| Crystal | Case | Functional | Remark | Harmonic wavenumber [cm-1] |
|---|---|---|---|---|
| bare silicon (001) surface with a 2×1 reconstruction | band of the Si-H stretch of SiH bonded to three Si (one mode per cell) at the reacting site after the step AsH3(g) → AsH2* + H* (at the two atoms of one dimer (bare Si and bare Si)), 2.4 nm² cell | GGA-PBEsol | the product may have lower forms | 2099 |